DFT results

Ga2O3 in the amorphous state, Ga atom (bonded to 5 O; 2.65 Å from the defect) at an O vacancy with one H 2.4 Å away (charge -1; as H on metal; the missing O was bonded to 4 Ga; the metals nearest to the vacant site are Ga at 1.2 Å, Ga at 1.5 Å, Ga at 3.2 Å, Ga at 3.4 Å and Ga at 3.4 Å) by HSE06 on r2SCAN geometries (remark: such values missed their lab check; a learned potential made the glass; metals trap two of the electrons) -> quadrupole coupling C_Q of ⁷¹Ga 23.3 MHz
a-InGaO (In:Ga = 1:2), Ga atom (bonded to 4 O; 2.99 Å from the defect) at interstitial H (charge +1; as a hydroxyl; nearest metals Ga at 2.5 Å, In at 2.9 Å, In at 2.9 Å, Ga at 3.0 Å and Ga at 3.2 Å) by HSE06 on r2SCAN geometries (remark: such values missed their lab check; a learned potential made the glass; the structure isn't a minimum in HSE06) -> quadrupole coupling C_Q of ⁷¹Ga 21.8 MHz
amorphous In-Ga-Zn-O (In:Ga:Zn = 3:2:1), Ga atom (bonded to 4 O; 3.27 Å from the defect) at an O vacancy with one H 2.8 Å away (charge -1; as H on metal; the missing O was bonded to 4 In; the metals nearest to the vacant site are In at 1.7 Å, In at 2.0 Å, In at 2.2 Å, In at 2.4 Å and Ga at 3.4 Å) by r2SCAN meta-GGA (remark: such values missed their lab check; a learned potential made the glass; it may ionize in a larger cell; metals trap two of the electrons, and in HSE06 such forms are almost never as stable as charge +1) -> quadrupole coupling C_Q of ⁷¹Ga 11.7 MHz, field-gradient asymmetry η 0.81
a-GaZnO (Ga:Zn = 5:1), Ga atom (bonded to 4 O; 3.34 Å from the defect) at an O vacancy holding two H (charge 0; as two H on metals; the missing O was bonded to 3 Ga; nearest metals Ga at 1.7 Å, Ga at 1.9 Å, Ga at 2.3 Å, Ga at 3.3 Å and Ga at 3.4 Å) by HSE06 on r2SCAN geometries (remark: such values missed their lab check; a learned potential made the glass) -> quadrupole coupling C_Q of ⁷¹Ga 28.8 MHz
amorphous In-Ga-Zn-O (In:Ga:Zn = 1:4:1), Ga atom (bonded to 4 O; 3.48 Å from the defect) at an O vacancy holding one H (charge +1; as H on metal; the missing O was bonded to 3 Ga; nearest metals Ga at 1.7 Å, Ga at 1.9 Å, Ga at 2.4 Å, Ga at 3.6 Å and Ga at 3.8 Å) by LAK on r2SCAN geometries (remark: such values missed their lab check; a learned potential made the glass) -> quadrupole coupling C_Q of ⁷¹Ga -16.4 MHz
amorphous In-Ga oxide (In:Ga = 1:5), Ga atom (bonded to 5 O; 3.63 Å from the defect) at an O vacancy holding two H (charge 0; as two H on metals; the missing O was bonded to 3 Ga; nearest metals Ga at 1.9 Å, Ga at 2.0 Å, Ga at 2.1 Å, Ga at 3.7 Å and Ga at 3.9 Å) by HSE06 on r2SCAN geometries (remark: such values missed their lab check; a learned potential made the glass) -> quadrupole coupling C_Q of ⁷¹Ga 12.8 MHz
a-GaZnO (Ga:Zn = 2:1), Ga atom (bonded to 4 O; 2.86 Å from the defect) at interstitial H (charge -1; as a hydroxyl; nearest metals Ga at 2.3 Å, Zn at 2.5 Å, Ga at 2.7 Å, Zn at 2.8 Å and Ga at 2.9 Å) by LAK on r2SCAN geometries (remark: such values missed their lab check; a learned potential made the glass; metals trap two of the electrons) -> quadrupole coupling C_Q of ⁷¹Ga 14.4 MHz
amorphous In-Ga-Zn-O (In:Ga:Zn = 2:3:1), Ga atom (bonded to 4 O at 1.82 to 1.84 Å), non-defective cell, melt-quench realization 6 by r2SCAN with semicore states (remark: such values missed their lab check; a learned potential made the glass) -> quadrupole coupling C_Q of ⁷¹Ga 20.4 MHz
a-InGaO (In:Ga = 2:1), Ga atom (bonded to 4 O at 1.81 to 1.86 Å), non-defective cell, melt-quench realization 5 by r2SCAN with semicore states (remark: such values missed their lab check; a learned potential made the glass) -> quadrupole coupling C_Q of ⁷¹Ga 20.0 MHz